Calculated properties

Crystal & Space group & Method & Result \\
\hline
Ni$_2$MnMgC & P4/mmm & DFT-r2SCAN & average Bader volume per Mg atom 5.5 Å³; average Bader volume per Mn atom 13.3 Å³; average Bader volume per Ni atom 14.6 Å³; average Bader volume per C atom 9.2 Å³ \\
orthorhombic RbNbB$_2$O$_6$ & Pmn2$_1$, No. 31 & DFT-r2SCAN & average Bader volume per Rb atom 27.3 Å³; average Bader volume per Nb atom 9.0 Å³; average Bader volume per B atom 1.7 Å³; average Bader volume per O atom 16.8 Å³ \\